* chalcopyrite magnesium germanium arsenide, +2.4% biaxial strain in the (100) plane, other dimensions held: DFT-PBEsol CBM effective mass 0.05 mₑ
* rhombohedral PbSrPBr (R3m, no. 160), +1.5% uniaxial strain along [1-100], other dimensions held: DFT (r2SCAN) CBM effective mass 0.28 mₑ
* AgBSi4N4 (P-43m): BLYP enthalpy of formation 0.96 eV/atom
* rhombohedral PdAg6 (R-3m, no. 166): DFT-PBEsol a-axis lattice constant 4.525 Å, c-axis length 19.41 Å, volumetric mass density 10.91 g/cm^3, mean distance to the closest neighbouring atom 2.753 Å